When L21 ZrCo2Al(110) surface (8.5 Å film) is calculated with PBEsol, the average DOS within approximately ±0.2 eV of the Fermi level is 0.761 states/eV per atom and the maximum local spin moment is 0.000 μ_B.

We ran LDA on a neutral Te vacancy (site 7 of 7) in TiMo3STe7 [Pm] (24-atom cell, from the pure elements) (remark: doubtful: it includes the strain energy of another functional's geometry) and found that its E_f is 3.17 eV.

When ScHfZrZn3 [No. 139] is calculated with PBEsol, the E_f is -0.29 eV per atom.

When substitutional Y on the Nb site in niobium(II) sulfide (NbS) [No. 156] (1 in 18) is calculated with r2SCAN, the lattice constant a is 3.319 Å, the length of lattice vector c is 3.329 Å, the mean dopant-site bond length (CN = 6) is 2.611 Å and the atomic volume change ΔΩ/Ω_0 is 1.835 %.

When ReGaSi(110) surface [No. 129] (11.2 Å film) is calculated with vdW-DF-C09, the calculated electronic band gap is 0.00 eV.

We ran HSE06 on a neutral P-on-In antisite (next to 2 N) in In4NPAs2 [No. 25] (32-atom cell, from the pure elements) (remark: doubtful: it includes the strain energy of another functional's geometry) and found that its E_f is 1.23 eV.

We ran r2SCAN on the (100) surface of FeIr2 [C2/m] (4.7 Å film) (remark: not the ground state; doubtful) and found that its E_surf is 2.86 J/m2.

We ran r2SCAN+D3(BJ)+SOC on substitutional Pd on the Rh site (site 3 of 3) in WMo4Rh5 [No. 123] (10% Pd) and found that its average DOS within approximately ±0.4 eV of the Fermi level is 0.609 states/eV per atom.